Simulation summary

Within RPBE, Si3TiO8 (#65) is found to have a volume of 11.1 Å³ per atom. Within DFT-LDA, W2Mo2S3Se5 (#156) (at a pressure of 6 GPa) is found to have a volume of 17.3 Å³ per atom.